{"compound": "TaTi₄S₇Se₃", "space_group": "P3m1, No. 156", "system": "lattice fixed to that of TaSn₄S₇Se₃", "method": "MS0", "density of states within about 0.4 eV of the Fermi energy [states/eV per atom]": 0.446}
{"compound": "Au₇Cu", "space_group": "Fmmm, No. 69", "method": "PBEsol", "density of states within about 0.2 eV of the Fermi energy [states/eV per atom]": 0.278, "isotropic shear modulus μ (Hill approximation) [GPa]": 23.81, "Young's modulus (Voigt–Reuss–Hill average) [GPa]": 68.30, "VRH Poisson's ratio": 0.434, "polycrystalline longitudinal sound velocity [km s⁻¹]": 3.348, "isotropic aggregate V_S [km s⁻¹]": 1.142}
{"compound": "PbAl2ZrO6", "space_group": "Amm2", "method": "r2SCAN", "ΔH_f [eV atom⁻¹]": -2.96}
{"compound": "TaVAl₆", "space_group": "Amm2, No. 38", "method": "PBEsol", "ΔH_f [eV atom⁻¹]": -0.30}
{"compound": "B2 NiMn", "system": "uniaxial [001] strain of +1%", "method": "v2-sregTM", "magnetic moment [μB per atom]": 2.23}
{"compound": "VTa₈", "space_group": "I4/mmm, No. 139", "system": "lattice fixed to that of VMo₈", "method": "LDA", "theoretical band gap [eV]": 0.00}
{"compound": "CsCl-type SrO", "system": "at p = 10 GPa", "method": "PBEsol+D3", "remark": "doubtful", "orientationally averaged effective hole mass (harmonic average) [mₑ]": 0.639}
{"compound": "bcc Pu", "method": "HISS", "remark": "not the ground state", "magnetic moment [μB per atom]": 5.89}
{"compound": "Hf3Sn", "space_group": "Cmcm", "method": "r2SCAN", "theoretical band gap [eV]": 0.00}
{"compound": "Ag₄Sn₃Se₈", "space_group": "R3̄m, No. 166", "method": "MACE-MPA-0 (machine-learned potential)", "volume [Å³/atom]": 25.6}
{"compound": "In₈AlGaP₆Sb₄", "space_group": "C2, No. 5", "method": "HSE06", "theoretical minimum direct band gap [eV]": 0.591}
{"compound": "Ge₅Si₅C₂", "space_group": "Cm, No. 8", "system": "uniaxial [010] strain of +0.8%", "method": "PET-OMat-S (machine-learned potential)", "volume [Å³/atom]": 17.9}
{"compound": "Ir₂HgGa", "space_group": "P4₂/mmc, No. 131", "method": "AM05", "theoretical band gap [eV]": 0.00}
{"compound": "TiNb₁₅", "space_group": "Pm3̄m, No. 221", "system": "ε_biax = +2.4% in the (110) plane", "method": "MS1", "density of states within about 0.4 eV of the Fermi energy [states/eV per atom]": 1.384}
{"compound": "RuIrO4", "space_group": "Pmn21", "system": "+2.4% biaxial strain in the (001) plane, other dimensions held", "method": "PBEsol", "theoretical band gap [eV]": 0.00}
{"compound": "TiMnRuAl", "space_group": "F4̄3m, No. 216", "system": "↑↑↓↓", "method": "r2SCAN", "largest atomic spin magnetic moment [Bohr magnetons]": 2.890}